Simulation summary

Crystal; Case; Method; Remark; Result
PH3 bound to the (001) face of β-Mo2N terminated by both molybdenum and nitrogen; -; detailed balance with unit sticking on rev-vdW-DF2; this method missed its lab check on binding energies; "log10 of the thermal desorption rate constant k_des in s⁻¹ at 200 °C 2.7; log10 of the thermal desorption rate constant k_des in s⁻¹ at 300 °C 4.8; log10 of the thermal desorption rate constant k_des in s⁻¹ at 400 °C 6.3"
polar orthorhombic (Pca21) Hf0.5Zr0.5O2 with Sc on 6.25% of the cation sites and compensating vacancies on 1.56% of the O sites; (111) film at -3% biaxial strain, one quasi-random Hf15Zr15Sc2O63 cell, single domain, axis 1 the long one and 3 along the polarization as counted from fluorite; r2SCAN+rVV10; not checked against measurements; "piezoelectric modulus e33 -2.09 C m⁻²; piezoelectric modulus e31 -0.61 C m⁻²; piezoelectric modulus e32 -1.81 C m⁻²; piezoelectric modulus e15 -0.04 C m⁻²; piezoelectric modulus e24 0.78 C m⁻²"
polar orthorhombic (Pca21) ZrO2 with Y on 6.25% of the cation sites and Ta on 6.25% of the cation sites; (001) film at +2% biaxial strain, one quasi-random Zr28Y2Ta2O64 cell, uniform polarization reversal with the polar and spacer layers swapping roles; r2SCAN+rVV10; -; "volume per cation site at the transition state 35.25 Å³; calculated band gap (at the transition state) 4.3 eV"
CH3CH2CH2CH* → CH3CH2CH2C* + H* on Al/Ni-terminated NiAl(110); -; rev-vdW-DF2; not checked against measurements; ΔrE for separately adsorbed species -0.34 eV